zincblende cadmium(II) telluride, vanadium on the Cd site by DD-RSH-CAM -> r_min(V–Te), charge state q = +1 2.70 angstrom, displacement of V from the lattice site in charge state +1 0.06 angstrom, r_min(V–Te), charge state q = 0 2.79 angstrom, displacement of V from the lattice site in charge state 0 0.12 angstrom